## tetragonal Pt<sub>2</sub>AgAu (No. 99)
DFT (r2SCAN) results
energy width ΔE of the hyperbolic window: 0.00 eV
average imaginary part of the interband relative permittivity (800–2500 nm): 44